DFT results

Task: estimate the CCSD(T)//ωB97X-D3(BJ) result for the gas-phase dissociative ionization e⁻ + AlH2(OSiMe3) → AlH2 + OSiMe3⁺ (rearranged) + 2 e⁻ (remark: not checked against measurements).
Answer: thermodynamic threshold (T = 0 K) 11.90 eV